HfVS$_4$ (space group #12); r²SCAN+D3(BJ)+SOC; net moment: 0.2 μB/atom